DFT results

| Crystal | Space group | Method | Result |
|---|---|---|---|
| Ni3TiSe2S2 | Cmm2, orthorhombic | r2SCAN | d_NN(Ni–S) 2.26 angstrom; d_NN(Ti–S) 2.28 angstrom; d_NN(Ti–Se) 2.40 angstrom |
| Zr2Ni4AlSi3 | P-4m2 | r2SCAN | d_NN(Ni–Si) 2.19 angstrom; d_NN(Ni–Al) 2.30 angstrom; d_NN(Zr–Si) 2.90 angstrom |
| hcp Ar | P63/mmc | r2SCAN+rVV10 | Ar–Ar nearest-neighbor distance 3.67 angstrom |
| Mg3Au4Al4 | Immm, orthorhombic | r2SCAN | d_NN(Au–Al) 2.51 angstrom; d_NN(Mg–Au) 2.90 angstrom |
| BiCuS3 | Pnma, orthorhombic | r2SCAN | S–S nearest-neighbor distance 2.11 angstrom; d_NN(Cu–S) 2.25 angstrom; d_NN(Bi–S) 2.73 angstrom |
| NbFeSi | P21/m | r2SCAN | d_NN(Fe–Si) 2.34 angstrom; d_NN(Nb–Si) 2.60 angstrom |
| Ba2Ca3Ag4 | P21/c | r2SCAN | Ag–Ag nearest-neighbor distance 2.90 angstrom; d_NN(Ca–Ag) 3.17 angstrom; d_NN(Ba–Ag) 3.49 angstrom |
| K3NbO(AsO4)2 | Pnma, orthorhombic | r2SCAN | d_NN(As–O) 1.64 angstrom; d_NN(Nb–O) 1.74 angstrom; d_NN(K–O) 2.53 angstrom |
| Ca9In4N | I4/m, tetragonal | r2SCAN | d_NN(Ca–N) 2.35 angstrom; d_NN(Ca–In) 3.26 angstrom |
| CsNaMoO4·2H2O | P212121, orthorhombic | r2SCAN | d_NN(O–H) 0.98 angstrom; d_NN(Mo–O) 1.77 angstrom; d_NN(Na–O) 2.37 angstrom; d_NN(Cs–O) 2.99 angstrom |
| La2Ni3AuGa4 | P-4m2 | r2SCAN | d_NN(Ni–Ga) 2.40 angstrom; d_NN(Au–Ga) 2.54 angstrom; d_NN(La–Ga) 3.24 angstrom |
| K3NdHo2S6 | C2/m, monoclinic | r2SCAN+rVV10 | d_NN(Ho–S) 2.75 angstrom; d_NN(Nd–S) 2.84 angstrom; d_NN(K–S) 3.12 angstrom |